Simulation summary

learned potential, on a structure that it relaxed and DFT didn't predicts that the (010) surface of orthorhombic Ni5Ga2P in Cmmm, orthorhombic (slab: large) has an adsorption energy of COOH by a learned potential, on a structure that it relaxed and DFT didn't of -0.38 eV, an adsorption energy of HCOO by a learned potential, on a structure that it relaxed and DFT didn't of -0.56 eV and an adsorption energy of COOH less that of HCOO by a learned potential, on a structure that it relaxed and DFT didn't of 0.19 eV.
r2SCAN predicts that tetragonal Zr3Ge in I-4, tetragonal has a net magnetic moment of 0.00 μB per atom.
PBEsol against the same structure relaxed again gives B2 NiGa in Pm-3m, cubic (compare: structure) an energy in PBEsol above the lower structure in its try's report of 17 meV per atom.
r2SCAN+rVV10 predicts that cubic BiRhSe in P213, cubic has a bulk modulus of 117 GPa.
r2SCAN predicts that orthorhombic Co5Si3 in Pbam, orthorhombic has a largest atomic moment of 1.15 μB, a magnetisation of 0.00 T, a size of the spin polarisation at Fermi level of 0.00 % and a lead of parallel spins over the best other order of -12 meV per magnetic atom.
r2SCAN gives K12Ir4O17 in Pmm2 (remark: the magnetic order is undecided) a net magnetic moment of 0.12 μB per atom.
optB86b-vdW gives Sr3BeIn8I32 in P1 a formation energy of -0.70 eV per atom.
r2SCAN gives the (112) surface of orthorhombic NbPtAl in Imma, orthorhombic a surface energy of 2.27 J/m².
r2SCAN predicts that tetragonal MgHfAs2 in I41/amd, tetragonal has a volume of 20.4 Å³ per atom.
r2SCAN gives cubic PtSbSe in P213, cubic a net magnetic moment of 0.00 μB per atom.
r2SCAN gives Sb2O5 in C2/c (element: O) an energy of a vacancy of O in a face of 1.52 eV.
r2SCAN+rVV10 gives the (001) surface of tetragonal Zr2As in P4/nmm, tetragonal a work function of 4.81 eV.